NiAl intermetallic in R3̄m / WC / DOS within ~0.4 eV of E_F 0.425 states/eV per atom
RuTe2 in Pa-3, neutral O interstitial, 24-atom cell / DFT (PBEsol) / DOS within ~0.4 eV of E_F 0.126 states/eV per atom